Computed values

BaSi7N10 (Pc), Si vacancy, Wyckoff position 2a (0.42, 0.03, 0.34)
functional: r2SCAN with HSE06 band edges
remark: further charges may be stable
(3+/4+) CTL above the VBM: 0.12 eV
(3+/4+) CTL below the CBM: 5.15 eV
(2+/3+) CTL above the VBM: 0.57 eV
(2+/3+) CTL below the CBM: 4.71 eV
(+/2+) CTL above the VBM: 1.81 eV
(+/2+) CTL below the CBM: 3.46 eV

FeB-type HfSi (Pnma), (001) surface, ending in HfSi over HfSi
functional: r2SCAN
outward displacement of the outermost Si atoms relative to the slab centre: 0.03 Å
outward displacement of the outermost Hf atoms relative to the slab centre: -0.16 Å

Pt2PdSn (P4/mmm), (001) surface, ending in PdSn over 2 Pt
functional: r2SCAN
E_vac − EF: 4.23 eV

(0001) LaMg2 surface (P6_3/mmc), terminated by a half-occupied layer of Mg over La
functional: r2SCAN
outward displacement of the outermost Mg atoms relative to the slab centre: -0.22 Å